First-principles data

crystal, space group, functional, formation energy [eV/atom]
Sr₃Ir₂Sb₄, "C2/m, No. 12", r²SCAN+rVV10, -0.75